Calculated properties

At the r2SCAN level, O6OsRa2 (Fm-3m) shows a net magnetization of 0.00 μB per atom.

According to r2SCAN+U, F5OTi2 (P3221) has a net magnetization of 0.12 μB per atom.